Calculated properties

We ran the study of doping limits (r²SCAN, against HSE06's band edges) on Cu3PSe3S (Pmn21) and found that its E_pin(p-type) − E_VBM is -0.96 eV and its n-type doping limit (E_CBM − E_F) is 0.69 eV.
We ran the study of doping limits (r²SCAN, against HSE06's band edges) on BaO (F-43m) and found that its E_pin(p-type) − E_VBM is -0.07 eV and its n-type doping limit (E_CBM − E_F) is -0.99 eV.
We ran the study of doping limits (r²SCAN, against HSE06's band edges) on SrBe2As2 (I4/mmm) and found that its E_pin(p-type) − E_VBM is -0.50 eV and its n-type doping limit (E_CBM − E_F) is 0.39 eV.
When WBSe3 (P-3m1) is calculated with the study of doping limits (r²SCAN+rVV10, against HSE06's band edges), the E_pin(p-type) − E_VBM is -1.87 eV.
When Tl3TaO4 (Imm2) is calculated with the study of doping limits (r²SCAN, against HSE06's band edges), the E_pin(p-type) − E_VBM is 1.05 eV.
When SiSe2 (P2/c) is calculated with the study of doping limits (r²SCAN+rVV10, against HSE06's band edges), the E_pin(p-type) − E_VBM is -0.85 eV, the n-type doping limit (E_CBM − E_F) is -0.57 eV and the higher of the two doping limits, each measured into the gap from its band edge is -0.57 eV.
When ScIn7O12 (C2/c) is calculated with the study of doping limits (r²SCAN, against HSE06's band edges), the E_pin(p-type) − E_VBM is 0.92 eV and the n-type doping limit (E_CBM − E_F) is -1.56 eV.
When ZnP2 (P21/c) is calculated with the study of doping limits (r²SCAN, against HSE06's band edges), the E_pin(p-type) − E_VBM is -0.72 eV and the n-type doping limit (E_CBM − E_F) is -0.24 eV.
When KYO2 (P63/mmc) is calculated with the study of doping limits (r²SCAN, against HSE06's band edges), the E_pin(p-type) − E_VBM is 0.49 eV and the n-type doping limit (E_CBM − E_F) is 1.18 eV.
We ran the study of doping limits (r²SCAN+rVV10, against HSE06's band edges) on Nb2SiTe4 (P21/c) and found that its E_pin(p-type) − E_VBM is -1.13 eV and its n-type doping limit (E_CBM − E_F) is -0.60 eV.
We ran the study of doping limits (r²SCAN+rVV10, against HSE06's band edges) on ScGaS3 (Cmc21) and found that its E_pin(p-type) − E_VBM is 0.38 eV, its n-type doping limit (E_CBM − E_F) is 0.04 eV and its lower of the two doping limits, each measured into the gap from its band edge is 0.04 eV.
When Mg2W3O8 (P63mc) is calculated with the study of doping limits (r²SCAN, against HSE06's band edges), the E_pin(p-type) − E_VBM is 0.18 eV and the n-type doping limit (E_CBM − E_F) is 0.12 eV.
We ran the study of doping limits (r²SCAN, against HSE06's band edges) on marcasite-type FeP2 (Pnnm) and found that its E_pin(p-type) − E_VBM is 0.01 eV and its n-type doping limit (E_CBM − E_F) is -0.88 eV.
We ran the study of doping limits (r²SCAN+rVV10, against HSE06's band edges) on InGaSb2 (Pmc21) and found that its E_pin(p-type) − E_VBM is -0.93 eV and its n-type doping limit (E_CBM − E_F) is -0.43 eV.
We ran the study of doping limits (r²SCAN, against HSE06's band edges) on GaAlSb2 (R3m) and found that its E_pin(p-type) − E_VBM is -0.69 eV and its n-type doping limit (E_CBM − E_F) is -0.36 eV.
When NaInTe2 (I4/mcm) is calculated with the study of doping limits (r²SCAN+rVV10, against HSE06's band edges), the E_pin(p-type) − E_VBM is -0.15 eV and the n-type doping limit (E_CBM − E_F) is 0.16 eV.
We ran the study of doping limits (r²SCAN+rVV10, against HSE06's band edges) on Cu4Al4Si7Se18 (C2) and found that its E_pin(p-type) − E_VBM is 0.56 eV, its n-type doping limit (E_CBM − E_F) is 0.66 eV and its lower of the two doping limits, each measured into the gap from its band edge is 0.56 eV.
When KSiTe (Fm-3) is calculated with the study of doping limits (r²SCAN+rVV10, against HSE06's band edges), the E_pin(p-type) − E_VBM is 0.51 eV, the n-type doping limit (E_CBM − E_F) is -0.75 eV and the lower of the two doping limits, each measured into the gap from its band edge is -0.75 eV.
We ran the study of doping limits (r²SCAN, against HSE06's band edges) on Al2Si34C35O (Fmm2) and found that its E_pin(p-type) − E_VBM is 0.70 eV, its n-type doping limit (E_CBM − E_F) is 0.85 eV and its lower of the two doping limits, each measured into the gap from its band edge is 0.70 eV.
We ran the study of doping limits (r²SCAN, against HSE06's band edges) on Zn4PS2I (I-4) and found that its E_pin(p-type) − E_VBM is 0.98 eV, its n-type doping limit (E_CBM − E_F) is 1.17 eV and its lower of the two doping limits, each measured into the gap from its band edge is 0.98 eV.
We ran the study of doping limits (r²SCAN+rVV10, against HSE06's band edges) on Na6SeS5 (P321) and found that its E_pin(p-type) − E_VBM is -0.55 eV.
We ran the study of doping limits (r²SCAN, against HSE06's band edges) on pyrite-type ZnO2 and found that its E_pin(p-type) − E_VBM is -0.65 eV.
We ran the study of doping limits (r²SCAN+rVV10, against HSE06's band edges) on InGaAs2 (Pmn21) and found that its E_pin(p-type) − E_VBM is -0.73 eV and its n-type doping limit (E_CBM − E_F) is -0.73 eV.
We ran the study of doping limits (r²SCAN, against HSE06's band edges) on CaB2C2 (I4/mcm) and found that its E_pin(p-type) − E_VBM is -0.24 eV and its n-type doping limit (E_CBM − E_F) is -1.96 eV.
When GeS (Cmcm) is calculated with the study of doping limits (r²SCAN+rVV10, against HSE06's band edges), the E_pin(p-type) − E_VBM is -1.05 eV.
We ran the study of doping limits (r²SCAN+rVV10, against HSE06's band edges) on LaYSe3 (Pnma) and found that its E_pin(p-type) − E_VBM is -0.29 eV and its n-type doping limit (E_CBM − E_F) is -0.30 eV.
When SrZr4N6 (Cmcm) is calculated with the study of doping limits (r²SCAN, against HSE06's band edges), the E_pin(p-type) − E_VBM is 1.27 eV and the n-type doping limit (E_CBM − E_F) is -1.29 eV.
We ran the study of doping limits (r²SCAN, against HSE06's band edges) on Cs2As3 (Fddd) and found that its E_pin(p-type) − E_VBM is -0.27 eV and its n-type doping limit (E_CBM − E_F) is -0.44 eV.
We ran the study of doping limits (r²SCAN, against HSE06's band edges) on CsNdTeSe (R3m) and found that its E_pin(p-type) − E_VBM is -0.33 eV and its n-type doping limit (E_CBM − E_F) is -0.68 eV.
We ran the study of doping limits (r²SCAN, against HSE06's band edges) on TlMgI3 (Pnma) and found that its E_pin(p-type) − E_VBM is -0.02 eV and its n-type doping limit (E_CBM − E_F) is 0.59 eV.
We ran the study of doping limits (r²SCAN, against HSE06's band edges) on Y2SiO4Se (Pbcm) and found that its E_pin(p-type) − E_VBM is -0.15 eV.
When Mg4Zn7O11 (Cc) is calculated with the study of doping limits (r²SCAN, against HSE06's band edges), the E_pin(p-type) − E_VBM is 0.16 eV and the n-type doping limit (E_CBM − E_F) is -1.34 eV.